Calculated properties

Within r2SCAN, SiO2/Si(110):S_Si, interface site, graded model (0.8 x 10^14 cm^-2) (remark: another sort of site lies lower; a nearly equal site gives another shift; an idealized interface; this method failed its lab check) is found to have a segregation energy from bulk Si of -1.15 eV and a dopant-induced potential step at the SiO2/Si interface (positive when SiO2 bands rise relative to Si) of -0.18 eV.